Computed values

Calculations on a film, in (0001) orientation, of Ba$_2$NiF$_6$ (thickness t ≈ 9 Å (ordered-cell indices), Ca substitution at the outermost Ba sites) with DFT-r2SCAN yield an electron affinity of 2.31 eV. With DFT-PBEsol, we obtain for Ca$_6$Mg$_2$N(1 1 1) surface in #225 (5.9 Å thin film) a density of states within about 0.2 eV of the Fermi level of 1.052 states/eV per atom. With DFT-r2SCAN, we obtain for Si4CSnGe2 in Cm a longitudinal speed of sound in a polycrystal of 6.213 km/s, a transverse speed of sound in a polycrystal of 3.608 km/s and an elastic Debye temperature of 442.5 K. With PET-MAD-S 1.6+D3(BJ) (machine-learned potential), we obtain for HgZn3S4 in Amm2 a volume of 20.8 Å³ per atom. With DFT-r2SCAN, we obtain for niobium at the indium position in InGaZnO$_4$ in #160 (1-in-4 replacement) a substitution energy of -0.47 eV. Calculations on sulfur at the oxygen position in HfZr$_3$O in #166 (1-in-7 replacement) with DFT-r2SCAN yield a density of states within about 0.4 eV of the Fermi level of 0.723 states/eV per atom. With r2SCAN+D3(BJ), we obtain for La$_2$SnI$_2$ in #166 a lattice constant a of 4.626 Å and a lattice constant c of 32.67 Å. Calculations on NbCoNiAl in F-43m with DFT (LDA) yield a magnetic moment of 0.00 μB per atom. With DFT-r2SCAN, we obtain for Sc$_4$FeCu$_3$ in #47 a lattice constant a of 3.208 Å, a lattice constant b of 4.553 Å, a lattice constant c of 9.036 Å, a density of 5.364 g/cm³, a mean distance to the nearest neighbour of 2.728 Å and a mean distance from Fe to its 8 nearest neighbours of 2.730 Å. With DFT-PBEsol, we obtain for a neutral titanium antisite on the aluminum site (site 2 of 2) in Al$_4$TiGeO$_{10}$ in #38 (pure-element reservoirs, 48-atom supercell) a formation energy of 0.67 eV. With DFT-PBEsol, we obtain for Hf$_3$In in #194 a volume of 21.0 Å³ per atom. With DFT-HSE06, we obtain for lead at the aluminum position (site 1 of 2) in SrAl$_4$O$_7$ in #15 (1-in-16 replacement) a lattice constant a of 13.24 Å, a lattice constant b of 9.131 Å, a lattice constant c of 5.571 Å, a mean distance from the doped site to its 4 nearest neighbours of 2.182 Å and a change in volume per atom of 2.817 %. With DFT-PBEsol, we obtain for the (001) surface of TiAl8 in I4/mmm (3.9 Å film) (remark: doubtful) a density of states within about 0.2 eV of the Fermi level of 0.613 states/eV per atom. With PET-OMat-S (machine-learned potential), we obtain for a neutral vacant tantalum site in TaNi$_6$Ga in #123 (pure-element reservoirs, 32-atom supercell) a formation energy of 3.48 eV. Calculations on VTlF$_2$ in #166 with DFT-PBEsol yield a magnetic moment of 0.75 μB per atom. Calculations on GeSbF$_5$ in #1 with vdW-DF3-opt2 (remark: doubtful: it relaxed to a cell whose proportions differ from the given one's by over 8%) yield a calculated band gap of 4.37 eV. With rev-vdW-DF2, we obtain for a neutral vacant selenium site (site 3 of 3) in W$_2$Mo$_2$Se$_3$Te$_5$ in #156 (supercell size: 36 atoms) a calculated widest gap near the Fermi level of 0.342 eV and a calculated gap between filled and empty levels of 0.342 eV. With SG4, we obtain for sulfur at the selenium position (site 1 of 2) in Tl$_2$Hg$_3$Se$_4$ in #15 (1-in-16 replacement) (remark: doubtful: it includes the strain energy of another functional's geometry) a substitution energy of 0.12 eV. Calculations on HfPdNi in #107 with DFT-r2SCAN yield a formation energy of -0.60 eV per atom. With DFT-PBEsol, we obtain for Ni$_2$CuAl$_4$(0 1 0) surface in #38 (4.1 Å thin film) a work function of 4.39 eV. Calculations on a neutral arsenic antisite on the phosphorus site in Nb$_3$As$_2$P in #44 (pure-element reservoirs, 36-atom supercell) with DFT-HSE06 (remark: doubtful: it includes the strain energy of another functional's geometry) yield a formation energy of 0.57 eV. Calculations on sulfur at the oxygen position (3-fold site) in CaCuO$_2$ in #63 (1-in-16 replacement) with DFT-r2SCAN yield a density of states within about 0.4 eV of the Fermi level of 0.161 states/eV per atom. With mBEEF, we obtain for Mg$_7$Y$_3$Ru in #194 a density of states within about 0.4 eV of the Fermi level of 0.604 states/eV per atom. With PET-OMat-S (machine-learned potential), we obtain for Ti$_4$Ir$_2$Co$_4$NiPtAl$_4$ in #121 a transverse speed of sound in a polycrystal of 2.501 km/s and an elastic Debye temperature of 352.0 K. With DFT-r2SCAN, we obtain for calcium at the lanthanum position in La$_2$Ni$_2$GeAs in #187 (1-in-8 replacement) a lattice constant a of 4.129 Å, a lattice constant c of 8.439 Å, a mean distance from the doped site to its 12 nearest neighbours of 3.175 Å and a change in volume per atom of -0.733 %. Calculations on a film, in (001) orientation, of Co$_3$PtNi$_2$ (≈10-Å-thick layer) with rev-vdW-DF2 yield a work function of 4.98 eV. Calculations on a neutral nickel antisite on the zirconium site (11-fold site) in Zr$_2$TiPd$_2$Ni$_2$As$_4$ in #1 (pure-element reservoirs, 33-atom supercell) with DFT-PBEsol yield a formation energy of 3.28 eV. With DFT-HSE06, we obtain for scandium at the niobium position (site 3 of 3) in Nb$_5$Si$_3$ in #140 (dopant: Sc, 5%) a density of states within about 0.4 eV of the Fermi level of 0.275 states/eV per atom. Calculations on a neutral vacant silver site (site 3 of 4) in Ag$_7$Cu$_2$ in #12 (36-atom supercell, Cu-rich conditions) with optB88-vdW (remark: doubtful: it includes the strain energy of another functional's geometry) yield a formation energy of 0.95 eV. Calculations on magnesium at the titanium position (11-fold site) in Ti$_6$GeSi$_2$ in #157 (1-in-18 replacement) with DFT-r2SCAN yield a density of states within about 0.4 eV of the Fermi level of 0.671 states/eV per atom. Calculations on LaUW$_2$B$_8$ in #38 with DFT-PBEsol yield a density of states within about 0.4 eV of the Fermi level of 0.582 states/eV per atom, a spin polarisation near the Fermi level of 12.84 %, a largest spin moment on one atom of 0.366 μB and an energy of mixing from UWB4 and LaWB4 in the Cmmm structure of 20.32 meV/atom. Calculations on Ca$_3$TaN$_3$ in #63 with PET-MAD-S 1.6 (machine-learned potential) yield a formation energy of -1.27 eV per atom.